Relaxed structures from a DFT study of these cases:
- a 2-atom Pt cluster on Mo(110), with half a layer of O in threefold hollows (2×1)
- a single Pt adatom on Mo(110), with half a layer of O in threefold hollows (2×1)
- a 3-atom Pt cluster on Mo(110), with half a layer of O in threefold hollows (2×1)

They can include metastable forms and reference structures, such as a clean host or a free molecule. Learned potentials proposed many of the starting structures, and made any amorphous part.

A slab (Mo64O8Pt), relaxed in r2SCAN+rVV10 with the first 32 atoms held:
73
Lattice="10.8912 0 0 -3.6304 10.2683 0 0 0 26.3" pbc="T T F"
Mo 0.908 1.284 2
Mo 3.63 1.284 2
Mo 6.353 1.284 2
Mo 9.076 1.284 2
Mo 0 3.851 2
Mo 2.723 3.851 2
Mo 5.446 3.851 2
Mo 8.168 3.851 2
Mo -0.908 6.418 2
Mo 1.815 6.418 2
Mo 4.538 6.418 2
Mo 7.261 6.418 2
Mo -1.815 8.985 2
Mo 0.908 8.985 2
Mo 3.63 8.985 2
Mo 6.353 8.985 2
Mo 0 0 4.223
Mo 2.723 0 4.223
Mo 5.446 0 4.223
Mo 8.168 0 4.223
Mo -0.908 2.567 4.223
Mo 1.815 2.567 4.223
Mo 4.538 2.567 4.223
Mo 7.261 2.567 4.223
Mo -1.815 5.134 4.223
Mo 0.908 5.134 4.223
Mo 3.63 5.134 4.223
Mo 6.353 5.134 4.223
Mo -2.723 7.701 4.223
Mo 0 7.701 4.223
Mo 2.723 7.701 4.223
Mo 5.446 7.701 4.223
Mo 3.621 1.294 6.449
Mo 9.069 1.296 6.448
Mo 2.721 3.86 6.445
Mo 8.143 3.861 6.444
Mo 1.795 6.431 6.418
Mo 7.237 6.439 6.444
Mo 0.88 8.992 6.437
Mo 3.626 8.963 6.426
Mo 6.318 9.011 6.446
Mo 0.896 1.295 6.501
Mo 6.341 1.296 6.477
Mo 0.008 3.885 6.455
Mo 5.433 3.866 6.47
Mo -0.923 6.434 6.483
Mo 4.532 6.421 6.486
Mo -1.849 9.005 6.472
Mo 5.403 0.007 8.558
Mo 7.277 2.53 8.618
Mo 9.9 2.752 8.641
Mo 3.528 5.17 8.629
Mo 8.994 5.216 8.643
Mo 2.604 7.767 8.611
Mo 8.037 7.852 8.621
Mo 2.717 0.008 8.727
Mo 10.783 0.095 8.708
Mo 1.778 2.595 8.662
Mo 4.483 2.597 8.716
Mo 0.921 5.139 8.686
Mo 6.374 5.111 8.692
Mo -0.007 7.671 8.691
Mo 5.434 7.68 8.699
Mo 4.48 10.229 8.673
O 4.186 0.911 9.849
O 1.319 0.96 9.842
O 5.955 3.471 9.832
O 4.928 6.037 9.801
O -0.532 6.06 9.827
O -1.406 8.613 9.821
O 3.939 8.634 9.824
O 0.464 3.555 9.852
Pt 9.057 1.319 10.566

A slab (Mo64O8Pt), relaxed in RPBE with the first 32 atoms held:
73
Lattice="10.8912 0 0 -3.6304 10.2683 0 0 0 26.3" pbc="T T F"
Mo 0.908 1.284 2
Mo 3.63 1.284 2
Mo 6.353 1.284 2
Mo 9.076 1.284 2
Mo 0 3.851 2
Mo 2.723 3.851 2
Mo 5.446 3.851 2
Mo 8.168 3.851 2
Mo -0.908 6.418 2
Mo 1.815 6.418 2
Mo 4.538 6.418 2
Mo 7.261 6.418 2
Mo -1.815 8.985 2
Mo 0.908 8.985 2
Mo 3.63 8.985 2
Mo 6.353 8.985 2
Mo 0 0 4.223
Mo 2.723 0 4.223
Mo 5.446 0 4.223
Mo 8.168 0 4.223
Mo -0.908 2.567 4.223
Mo 1.815 2.567 4.223
Mo 4.538 2.567 4.223
Mo 7.261 2.567 4.223
Mo -1.815 5.134 4.223
Mo 0.908 5.134 4.223
Mo 3.63 5.134 4.223
Mo 6.353 5.134 4.223
Mo -2.723 7.701 4.223
Mo 0 7.701 4.223
Mo 2.723 7.701 4.223
Mo 5.446 7.701 4.223
Mo 0.896 1.294 6.548
Mo 3.618 1.295 6.49
Mo 6.342 1.296 6.515
Mo 9.068 1.298 6.491
Mo 0.008 3.882 6.497
Mo 2.721 3.86 6.485
Mo 5.435 3.864 6.515
Mo 8.144 3.863 6.486
Mo -0.923 6.433 6.525
Mo 1.793 6.431 6.454
Mo 4.533 6.42 6.533
Mo 7.233 6.441 6.482
Mo -1.851 9.006 6.516
Mo 0.878 8.993 6.476
Mo 3.626 8.965 6.466
Mo 6.316 9.013 6.487
Mo 5.397 0.011 8.631
Mo 7.27 2.539 8.696
Mo 1.775 2.598 8.741
Mo 9.896 2.752 8.725
Mo 3.524 5.177 8.705
Mo 8.985 5.232 8.716
Mo 2.597 7.767 8.679
Mo 8.033 7.858 8.695
Mo 4.475 10.242 8.749
Mo 2.71 0.014 8.809
Mo 10.778 0.109 8.796
Mo 4.478 2.596 8.794
Mo 0.911 5.143 8.762
Mo 6.36 5.11 8.772
Mo -0.019 7.677 8.766
Mo 5.421 7.688 8.778
O 4.93 6.043 9.917
O -0.531 6.061 9.938
O -1.407 8.611 9.937
O 3.921 8.643 9.932
O 4.202 0.902 9.965
O 1.321 0.96 9.959
O 5.958 3.466 9.95
O 0.474 3.561 9.964
Pt 9.015 1.332 10.7

A slab (Mo64O8Pt), relaxed in PBEsol with the first 32 atoms held:
73
Lattice="10.8912 0 0 -3.6304 10.2683 0 0 0 26.3" pbc="T T F"
Mo 0.908 1.284 2
Mo 3.63 1.284 2
Mo 6.353 1.284 2
Mo 9.076 1.284 2
Mo 0 3.851 2
Mo 2.723 3.851 2
Mo 5.446 3.851 2
Mo 8.168 3.851 2
Mo -0.908 6.418 2
Mo 1.815 6.418 2
Mo 4.538 6.418 2
Mo 7.261 6.418 2
Mo -1.815 8.985 2
Mo 0.908 8.985 2
Mo 3.63 8.985 2
Mo 6.353 8.985 2
Mo 0 0 4.223
Mo 2.723 0 4.223
Mo 5.446 0 4.223
Mo 8.168 0 4.223
Mo -0.908 2.567 4.223
Mo 1.815 2.567 4.223
Mo 4.538 2.567 4.223
Mo 7.261 2.567 4.223
Mo -1.815 5.134 4.223
Mo 0.908 5.134 4.223
Mo 3.63 5.134 4.223
Mo 6.353 5.134 4.223
Mo -2.723 7.701 4.223
Mo 0 7.701 4.223
Mo 2.723 7.701 4.223
Mo 5.446 7.701 4.223
Mo 3.619 1.296 6.426
Mo 9.067 1.296 6.433
Mo 0.008 3.889 6.431
Mo 2.721 3.863 6.423
Mo 5.432 3.865 6.448
Mo 8.144 3.862 6.425
Mo 1.795 6.433 6.398
Mo 7.237 6.441 6.422
Mo -1.852 9.008 6.449
Mo 0.876 8.992 6.415
Mo 3.623 8.963 6.404
Mo 6.316 9.012 6.424
Mo 0.895 1.297 6.475
Mo 6.34 1.297 6.454
Mo -0.926 6.438 6.458
Mo 4.53 6.419 6.463
Mo 5.394 0.011 8.518
Mo 7.274 2.534 8.578
Mo 1.771 2.603 8.618
Mo 9.909 2.771 8.603
Mo 0.909 5.15 8.639
Mo 6.363 5.107 8.643
Mo 3.53 5.178 8.588
Mo 8.996 5.237 8.599
Mo -0.017 7.681 8.646
Mo 5.428 7.678 8.648
Mo 2.608 7.774 8.568
Mo 8.045 7.864 8.579
Mo 4.466 10.218 8.633
Mo 2.704 0.019 8.684
Mo 10.781 0.115 8.665
Mo 4.482 2.597 8.675
O 4.182 0.911 9.798
O 1.319 0.968 9.797
O 5.957 3.469 9.784
O 0.473 3.564 9.807
O 4.943 6.032 9.752
O -0.519 6.067 9.783
O -1.398 8.617 9.78
O 3.968 8.607 9.778
Pt 9.05 1.323 10.495

A slab (Mo64O8Pt2), relaxed in r2SCAN+rVV10 with the first 32 atoms held:
74
Lattice="10.8912 0 0 -3.6304 10.2683 0 0 0 26.3" pbc="T T F"
Mo 0.908 1.284 2
Mo 3.63 1.284 2
Mo 6.353 1.284 2
Mo 9.076 1.284 2
Mo 0 3.851 2
Mo 2.723 3.851 2
Mo 5.446 3.851 2
Mo 8.168 3.851 2
Mo -0.908 6.418 2
Mo 1.815 6.418 2
Mo 4.538 6.418 2
Mo 7.261 6.418 2
Mo -1.815 8.985 2
Mo 0.908 8.985 2
Mo 3.63 8.985 2
Mo 6.353 8.985 2
Mo 0 0 4.223
Mo 2.723 0 4.223
Mo 5.446 0 4.223
Mo 8.168 0 4.223
Mo -0.908 2.567 4.223
Mo 1.815 2.567 4.223
Mo 4.538 2.567 4.223
Mo 7.261 2.567 4.223
Mo -1.815 5.134 4.223
Mo 0.908 5.134 4.223
Mo 3.63 5.134 4.223
Mo 6.353 5.134 4.223
Mo -2.723 7.701 4.223
Mo 0 7.701 4.223
Mo 2.723 7.701 4.223
Mo 5.446 7.701 4.223
Mo 3.623 1.299 6.439
Mo 2.727 3.855 6.425
Mo 1.8 6.414 6.405
Mo 7.225 6.442 6.444
Mo 0.897 8.992 6.442
Mo 0.918 1.31 6.464
Mo 6.354 1.283 6.479
Mo 9.08 1.281 6.451
Mo 0.005 3.885 6.451
Mo 5.439 3.855 6.469
Mo 8.146 3.863 6.458
Mo -0.932 6.446 6.484
Mo 4.525 6.402 6.458
Mo -1.846 9.007 6.477
Mo 3.63 8.955 6.452
Mo 6.329 9.015 6.481
Mo 7.306 2.522 8.626
Mo 1.796 2.603 8.639
Mo -0.951 2.737 8.636
Mo 3.519 5.156 8.6
Mo 8.972 5.269 8.641
Mo 2.597 7.723 8.64
Mo 1.807 10.265 8.583
Mo 2.734 0 8.721
Mo -0.043 0.224 8.698
Mo 4.497 2.558 8.712
Mo 0.932 5.133 8.679
Mo 6.356 5.084 8.694
Mo 5.451 7.577 8.698
Mo 0 7.662 8.672
Mo 8.03 7.807 8.695
Mo 4.496 10.192 8.718
O 5.97 3.45 9.824
O 0.466 3.557 9.841
O -0.514 6.047 9.821
O 4.866 6.023 9.824
O -1.378 8.586 9.827
O 3.061 9.237 9.841
O 4.188 0.901 9.858
O 1.426 1.017 9.866
Pt 9.039 1.408 10.587
Pt 6.275 9.022 10.569

A slab (Mo64O8Pt2), relaxed in RPBE with the first 32 atoms held:
74
Lattice="10.8912 0 0 -3.6304 10.2683 0 0 0 26.3" pbc="T T F"
Mo 0.908 1.284 2
Mo 3.63 1.284 2
Mo 6.353 1.284 2
Mo 9.076 1.284 2
Mo 0 3.851 2
Mo 2.723 3.851 2
Mo 5.446 3.851 2
Mo 8.168 3.851 2
Mo -0.908 6.418 2
Mo 1.815 6.418 2
Mo 4.538 6.418 2
Mo 7.261 6.418 2
Mo -1.815 8.985 2
Mo 0.908 8.985 2
Mo 3.63 8.985 2
Mo 6.353 8.985 2
Mo 0 0 4.223
Mo 2.723 0 4.223
Mo 5.446 0 4.223
Mo 8.168 0 4.223
Mo -0.908 2.567 4.223
Mo 1.815 2.567 4.223
Mo 4.538 2.567 4.223
Mo 7.261 2.567 4.223
Mo -1.815 5.134 4.223
Mo 0.908 5.134 4.223
Mo 3.63 5.134 4.223
Mo 6.353 5.134 4.223
Mo -2.723 7.701 4.223
Mo 0 7.701 4.223
Mo 2.723 7.701 4.223
Mo 5.446 7.701 4.223
Mo 1.798 6.414 6.437
Mo 0.917 1.309 6.509
Mo 3.623 1.3 6.478
Mo 6.356 1.283 6.517
Mo 9.079 1.282 6.497
Mo 0.006 3.882 6.491
Mo 2.727 3.855 6.463
Mo 5.442 3.853 6.513
Mo 8.146 3.864 6.499
Mo -0.933 6.446 6.526
Mo 4.526 6.403 6.499
Mo 7.223 6.445 6.487
Mo -1.847 9.009 6.52
Mo 0.894 8.993 6.48
Mo 3.628 8.958 6.496
Mo 6.328 9.016 6.525
Mo 5.43 0.002 8.651
Mo 7.299 2.523 8.706
Mo 1.793 2.602 8.716
Mo -0.961 2.743 8.715
Mo 3.518 5.166 8.668
Mo 8.969 5.272 8.714
Mo -0.009 7.666 8.744
Mo 2.596 7.726 8.709
Mo 2.73 0.013 8.799
Mo -0.054 0.218 8.793
Mo 4.494 2.56 8.791
Mo 0.922 5.137 8.75
Mo 6.346 5.085 8.772
Mo 5.45 7.594 8.77
Mo 8.039 7.824 8.779
Mo 4.49 10.196 8.812
O 5.973 3.449 9.942
O 0.479 3.56 9.947
O -0.512 6.049 9.932
O 4.862 6.03 9.931
O -1.362 8.594 9.946
O 4.197 0.902 9.973
O 1.424 1.018 9.978
O 3.033 9.236 9.953
Pt 9.012 1.432 10.719
Pt 6.275 9.004 10.713

A slab (Mo64O8Pt2), relaxed in PBEsol with the first 32 atoms held:
74
Lattice="10.8912 0 0 -3.6304 10.2683 0 0 0 26.3" pbc="T T F"
Mo 0.908 1.284 2
Mo 3.63 1.284 2
Mo 6.353 1.284 2
Mo 9.076 1.284 2
Mo 0 3.851 2
Mo 2.723 3.851 2
Mo 5.446 3.851 2
Mo 8.168 3.851 2
Mo -0.908 6.418 2
Mo 1.815 6.418 2
Mo 4.538 6.418 2
Mo 7.261 6.418 2
Mo -1.815 8.985 2
Mo 0.908 8.985 2
Mo 3.63 8.985 2
Mo 6.353 8.985 2
Mo 0 0 4.223
Mo 2.723 0 4.223
Mo 5.446 0 4.223
Mo 8.168 0 4.223
Mo -0.908 2.567 4.223
Mo 1.815 2.567 4.223
Mo 4.538 2.567 4.223
Mo 7.261 2.567 4.223
Mo -1.815 5.134 4.223
Mo 0.908 5.134 4.223
Mo 3.63 5.134 4.223
Mo 6.353 5.134 4.223
Mo -2.723 7.701 4.223
Mo 0 7.701 4.223
Mo 2.723 7.701 4.223
Mo 5.446 7.701 4.223
Mo 0.918 1.318 6.438
Mo 3.623 1.302 6.417
Mo 9.081 1.284 6.433
Mo 5.442 3.849 6.447
Mo 0.006 3.893 6.427
Mo 2.729 3.859 6.407
Mo 8.147 3.861 6.434
Mo 1.797 6.414 6.381
Mo 4.526 6.398 6.437
Mo 7.222 6.446 6.43
Mo 0.892 8.993 6.421
Mo 3.63 8.955 6.43
Mo 6.355 1.278 6.455
Mo -0.937 6.452 6.46
Mo -1.85 9.012 6.452
Mo 6.328 9.018 6.458
Mo 1.798 10.26 8.547
Mo -0.04 0.252 8.648
Mo 7.309 2.507 8.59
Mo 1.795 2.618 8.6
Mo -0.941 2.793 8.597
Mo 6.354 5.058 8.644
Mo 0.922 5.154 8.634
Mo 3.524 5.162 8.563
Mo 8.98 5.275 8.603
Mo -0.025 7.672 8.629
Mo 2.601 7.716 8.584
Mo 2.722 0.016 8.678
Mo 4.5 2.556 8.671
Mo 5.424 7.546 8.66
Mo 8.027 7.841 8.651
Mo 4.489 10.16 8.669
O 4.183 0.901 9.81
O 1.427 1.032 9.821
O 5.981 3.427 9.78
O 0.49 3.574 9.804
O 4.908 5.975 9.786
O -0.511 6.058 9.782
O -1.379 8.6 9.787
O 3.044 9.233 9.789
Pt 9.056 1.396 10.498
Pt 6.26 9.028 10.49

A slab (Mo64O8Pt3), relaxed in r2SCAN+rVV10 with the first 32 atoms held:
75
Lattice="10.8912 0 0 -3.6304 10.2683 0 0 0 26.3" pbc="T T F"
Mo 0.908 1.284 2
Mo 3.63 1.284 2
Mo 6.353 1.284 2
Mo 9.076 1.284 2
Mo 0 3.851 2
Mo 2.723 3.851 2
Mo 5.446 3.851 2
Mo 8.168 3.851 2
Mo -0.908 6.418 2
Mo 1.815 6.418 2
Mo 4.538 6.418 2
Mo 7.261 6.418 2
Mo -1.815 8.985 2
Mo 0.908 8.985 2
Mo 3.63 8.985 2
Mo 6.353 8.985 2
Mo 0 0 4.223
Mo 2.723 0 4.223
Mo 5.446 0 4.223
Mo 8.168 0 4.223
Mo -0.908 2.567 4.223
Mo 1.815 2.567 4.223
Mo 4.538 2.567 4.223
Mo 7.261 2.567 4.223
Mo -1.815 5.134 4.223
Mo 0.908 5.134 4.223
Mo 3.63 5.134 4.223
Mo 6.353 5.134 4.223
Mo -2.723 7.701 4.223
Mo 0 7.701 4.223
Mo 2.723 7.701 4.223
Mo 5.446 7.701 4.223
Mo 3.63 1.284 6.404
Mo 2.729 3.851 6.391
Mo 1.815 6.418 6.394
Mo 7.261 6.418 6.443
Mo 0.902 8.984 6.391
Mo 0.914 1.316 6.466
Mo 6.347 1.251 6.466
Mo 9.076 1.284 6.46
Mo 5.451 3.823 6.501
Mo 0.014 3.884 6.463
Mo 8.167 3.853 6.501
Mo 4.526 6.38 6.451
Mo -0.896 6.455 6.451
Mo -1.821 9.012 6.501
Mo 3.617 8.951 6.463
Mo 6.354 8.983 6.501
Mo 5.386 0.027 8.64
Mo 1.874 2.539 8.64
Mo 0.965 5.087 8.637
Mo 3.58 5.158 8.642
Mo 0.05 7.677 8.642
Mo 2.665 7.748 8.637
Mo -0.042 0.209 8.715
Mo 7.303 2.358 8.715
Mo 4.487 2.618 8.66
Mo -0.939 2.656 8.692
Mo 6.427 5.109 8.732
Mo -1.851 5.333 8.659
Mo 5.481 7.502 8.659
Mo 8.095 7.727 8.732
Mo -0.856 10.217 8.66
Mo 4.569 10.179 8.692
O 1.475 0.95 9.849
O 5.786 1.616 9.849
O 0.528 3.506 9.822
O 4.98 4.236 9.823
O -0.362 6.083 9.82
O 3.992 6.752 9.82
O -1.349 8.599 9.823
O 3.102 9.329 9.822
Pt 8.227 3.869 10.545
Pt 6.294 8.967 10.545
Pt 9.076 1.284 10.704

A slab (Mo64O8Pt3), relaxed in RPBE with the first 32 atoms held:
75
Lattice="10.8912 0 0 -3.6304 10.2683 0 0 0 26.3" pbc="T T F"
Mo 0.908 1.284 2
Mo 3.63 1.284 2
Mo 6.353 1.284 2
Mo 9.076 1.284 2
Mo 0 3.851 2
Mo 2.723 3.851 2
Mo 5.446 3.851 2
Mo 8.168 3.851 2
Mo -0.908 6.418 2
Mo 1.815 6.418 2
Mo 4.538 6.418 2
Mo 7.261 6.418 2
Mo -1.815 8.985 2
Mo 0.908 8.985 2
Mo 3.63 8.985 2
Mo 6.353 8.985 2
Mo 0 0 4.223
Mo 2.723 0 4.223
Mo 5.446 0 4.223
Mo 8.168 0 4.223
Mo -0.908 2.567 4.223
Mo 1.815 2.567 4.223
Mo 4.538 2.567 4.223
Mo 7.261 2.567 4.223
Mo -1.815 5.134 4.223
Mo 0.908 5.134 4.223
Mo 3.63 5.134 4.223
Mo 6.353 5.134 4.223
Mo -2.723 7.701 4.223
Mo 0 7.701 4.223
Mo 2.723 7.701 4.223
Mo 5.446 7.701 4.223
Mo 3.63 1.283 6.438
Mo 2.728 3.851 6.425
Mo 1.815 6.418 6.427
Mo 0.902 8.984 6.425
Mo 0.911 1.312 6.512
Mo 6.35 1.255 6.512
Mo 9.076 1.283 6.515
Mo 5.452 3.826 6.544
Mo 0.013 3.878 6.506
Mo 8.169 3.852 6.548
Mo 4.527 6.384 6.49
Mo 7.261 6.418 6.49
Mo -0.897 6.45 6.49
Mo -1.821 9.009 6.544
Mo 3.617 8.957 6.506
Mo 6.352 8.983 6.548
Mo 5.388 0.031 8.708
Mo 1.874 2.536 8.707
Mo 4.488 2.616 8.727
Mo 0.963 5.088 8.703
Mo 3.583 5.162 8.707
Mo -1.848 5.322 8.737
Mo 5.479 7.512 8.737
Mo 0.048 7.673 8.707
Mo 2.667 7.747 8.703
Mo -0.857 10.218 8.727
Mo -0.039 0.195 8.81
Mo 7.3 2.372 8.81
Mo -0.936 2.663 8.791
Mo 6.421 5.099 8.818
Mo 8.101 7.734 8.818
Mo 4.567 10.17 8.791
O 0.557 3.51 9.934
O 4.956 4.236 9.934
O -0.347 6.083 9.925
O 3.977 6.752 9.925
O -1.326 8.599 9.933
O 3.073 9.324 9.934
O 1.497 0.951 9.959
O 5.764 1.615 9.96
Pt 8.211 3.898 10.692
Pt 6.312 8.936 10.692
Pt 9.076 1.283 10.843

A slab (Mo64O8Pt3), relaxed in PBEsol with the first 32 atoms held:
75
Lattice="10.8912 0 0 -3.6304 10.2683 0 0 0 26.3" pbc="T T F"
Mo 0.908 1.284 2
Mo 3.63 1.284 2
Mo 6.353 1.284 2
Mo 9.076 1.284 2
Mo 0 3.851 2
Mo 2.723 3.851 2
Mo 5.446 3.851 2
Mo 8.168 3.851 2
Mo -0.908 6.418 2
Mo 1.815 6.418 2
Mo 4.538 6.418 2
Mo 7.261 6.418 2
Mo -1.815 8.985 2
Mo 0.908 8.985 2
Mo 3.63 8.985 2
Mo 6.353 8.985 2
Mo 0 0 4.223
Mo 2.723 0 4.223
Mo 5.446 0 4.223
Mo 8.168 0 4.223
Mo -0.908 2.567 4.223
Mo 1.815 2.567 4.223
Mo 4.538 2.567 4.223
Mo 7.261 2.567 4.223
Mo -1.815 5.134 4.223
Mo 0.908 5.134 4.223
Mo 3.63 5.134 4.223
Mo 6.353 5.134 4.223
Mo -2.723 7.701 4.223
Mo 0 7.701 4.223
Mo 2.723 7.701 4.223
Mo 5.446 7.701 4.223
Mo 6.348 1.246 6.439
Mo 0.913 1.322 6.439
Mo 3.631 1.284 6.385
Mo 9.076 1.283 6.444
Mo 0.013 3.889 6.438
Mo 2.731 3.852 6.372
Mo 1.815 6.418 6.374
Mo 4.528 6.375 6.426
Mo 7.261 6.418 6.424
Mo -0.898 6.461 6.426
Mo 3.617 8.946 6.437
Mo 0.9 8.983 6.372
Mo 5.455 3.818 6.477
Mo 8.167 3.853 6.486
Mo -1.825 9.018 6.477
Mo 6.354 8.982 6.485
Mo 5.396 0.015 8.597
Mo 1.865 2.553 8.597
Mo 4.501 2.606 8.619
Mo -0.923 2.707 8.644
Mo 0.959 5.105 8.595
Mo 3.595 5.146 8.599
Mo -1.836 5.364 8.621
Mo 5.467 7.471 8.621
Mo 0.035 7.691 8.599
Mo 2.672 7.731 8.595
Mo 4.553 10.129 8.644
Mo -0.871 10.23 8.618
Mo -0.035 0.246 8.668
Mo 7.296 2.32 8.669
Mo 6.429 5.087 8.688
Mo 8.093 7.749 8.689
O 1.484 0.966 9.81
O 5.776 1.601 9.81
O 0.545 3.526 9.785
O 4.981 4.224 9.779
O -0.351 6.098 9.783
O 3.981 6.738 9.783
O -1.349 8.611 9.78
O 3.087 9.31 9.784
Pt 8.233 3.86 10.466
Pt 6.289 8.975 10.466
Pt 9.076 1.283 10.606
